Calculations on La2Zn2In [P4/mbm] with PET-OMAD-S (machine-learned potential) yield a lowest optical phonon at the zone centre (negative if imaginary) of 50.25 cm⁻¹.
Calculations on Ag2CuIn4 [C2/m] with MACE-MPA-0 (machine-learned potential) yield a lowest optical phonon at the zone centre (negative if imaginary) of 43.64 cm⁻¹.
Calculations on the Ni-Zn-Ga compound Ni6ZnGa8 [R-3, No. 148] with PBEsol yield a lowest optical phonon at the zone centre (negative if imaginary) of 80.68 cm⁻¹.
Calculations on Sc3GeTe2 [C2/c, No. 15] with PBEsol yield a lowest optical phonon at the zone centre (negative if imaginary) of 67.25 cm⁻¹.
With SevenNet-l3i5 (machine-learned potential), we obtain for the Ta-Ru-Al compound Ta3Ru2Al [P4/mmm, No. 123] a lowest optical phonon at the zone centre (negative if imaginary) of 37.75 cm⁻¹.
With PBEsol, we obtain for ordered HfSb0.5As0.25P0.25 [P-3m1, No. 164] a lowest optical phonon at the zone centre (negative if imaginary) of 76.77 cm⁻¹.
With PBEsol, we obtain for the Ru-Co compound Ru2Co5 [R-3m, No. 166] a lowest optical phonon at the zone centre (negative if imaginary) of 69.94 cm⁻¹.
Calculations on the Ca-Pd-Au compound Ca4Pd2Au [R-3m, No. 166] with PET-MAD-S 1.6 (machine-learned potential) yield a lowest optical phonon at the zone centre (negative if imaginary) of 55.39 cm⁻¹.
With PET-OMat-S (machine-learned potential), we obtain for Nb7Ru [I4/mmm] a lowest optical phonon at the zone centre (negative if imaginary) of 120.5 cm⁻¹.
With PET-OMAD-S (machine-learned potential), we obtain for LaYPt2 [Amm2] a lowest optical phonon at the zone centre (negative if imaginary) of 62.71 cm⁻¹.
Calculations on the manganese iron sulfide MnFeS3 [P21/m, No. 11] with MACE-MPA-0 (machine-learned potential) yield a lowest optical phonon at the zone centre (negative if imaginary) of 103.3 cm⁻¹.
With PET-OMat-S (machine-learned potential), we obtain for CoPt2Ni2Si4 [P3m1] a lowest optical phonon at the zone centre (negative if imaginary) of 33.46 cm⁻¹.